Simulation summary

Formula  Symmetry  Method  Bulk modulus [GPa]
ordered BiI2.5Br0.5  P1  r2SCAN+D3(BJ)  11
V2Pd5  C2/c  PBEsol  208
La2Cu3Al  P6_3/mmc  PET-OMat-S (machine-learned potential)  60
V4CrMn3  P4/mmm  PBEsol  258